| compound | symmetry | system | method | remark | result |
|---|---|---|---|---|---|
| self-trapped holes (a peroxide at charge +2) in amorphous In-Zn oxide (In:Zn = 5:1) | - | on atoms within a few Å of an O site at the top of the valence band, originally bonded to Zn at 1.94 Å, In at 2.08 Å, In at 2.11 Å, Zn at 2.18 Å, Fermi level at the conduction band minimum, against the perfect film | HSE06 | a learned potential made the glass; not checked against measurements, and a related check on crystals missed; one site in one model | formation energy of the defect in the +2 charge state 0.73 eV |
| OH⁻-induced splitting of Zr(OH)3-OZr(OH)3 (ZrO2 model cluster) at its Zr–O bond under aqueous conditions | - | 1 M etchant, +4 explicit H2O, hydrolytic cleavage | ωB97M-V/SMD//B3LYP-D4 | this method missed its lab check; includes the metal's uptake of water; the metal may hold too few waters; forms with a further bridge, which can be much lower, were left out | Gibbs free energy of the reactant complex relative to the separated reactants at 25 °C -125.4 kJ mol⁻¹; Gibbs free energy of activation for Zr–O bond cleavage at 25 °C relative to the separated reactants -79.6 kJ mol⁻¹; free energy of the product complex with respect to the isolated reactants at 25 °C -108.9 kJ mol⁻¹ |
| Ru(C6H6)(ads) → Ru(ads) + C6H6(ads) on Ru(10-11) | - | - | harmonic transition-state theory on rev-vdW-DF2 | this method missed its lab check on barriers; an adsorbate's ring lies on the surface, and has nearly left its metal; an earlier saddle may be higher | log10 k_fwd (s⁻¹) at 200 °C 10.8; log10 k_fwd (s⁻¹) at 300 °C 11.2; log10 k_fwd (s⁻¹) at 400 °C 11.5 |
| clean NiSi(010) slab (Miller indices referred to the Pnma cell with b shortest) | - | surface Ni atom (bonded to H and 4 Si, and to Si of the adsorbate; 0.2 Å above the adsorbate-free surface's top heavy atom) beside intact adsorbed SiH2(NEt2)2, θ = 0.44 nm⁻² | PBEsol ΔSCF on r2SCAN+rVV10 geometries | its lab check passed, but had no case like this; the thin slab distorts; the surface is metastable, as it has a lower form | Ni 2p3/2 BE shift from the substrate signal 0.00 eV |
| ordered Mg0.25Zn0.75Se | P-43m | Zn-site Rh (Rh_Zn), alloy with ordered site occupancies | r2SCAN | the spin is unsure | Rh local moment for q = 0 (PAW sphere) 1.91 Bohr magnetons; Rh local moment for q = -1 (PAW sphere) 1.46 Bohr magnetons |
| atomic N adsorbed on Rh(111) precovered with 2.5 Me-amd per nm² | - | 1.57 nm² cell, Me-amd: N,N'-dimethylacetamidinate | rev-vdW-DF2 | this method missed its lab check on clean surfaces | formation energy (reference species: NH3(g), H2(g)) 0.33 eV |
| clean (10-10) facet of GaN | - | ordered monolayer of the alcohol C4H10O (R-OH → RO* + H*, R = butyl, H* on a surface anion), molecular coverage 2.43 nm⁻², 2 per periodic cell | rev-vdW-DF2 | - | number of gauche defects in the tails 0 per cell; average number of molecule–surface bonds 1 per molecule; average length of the bonds between the molecule's oxygen and surface gallium 1.84 Å |
| a-HfO2-coated MoS2 monolayer | - | S atom (bonded to 3 Hf at 2.48 to 3.02 Å; 0.6 Å from the defect's centre; 0.5 Å into the amorphous HfO2 from the interface) at an O vacancy (charge 0; 1.1 Å into the amorphous HfO2 from the interface) in a stack | r2SCAN ΔSCF on HSE06+D3(BJ) geometries | atoms' shifts narrowly missed their lab check; one small model of the interface; includes a wider rearrangement of the stack; atoms move off their sites | S 2p core-level shift (CLS) referenced to the same atom in the defect-free cell -2.10 eV |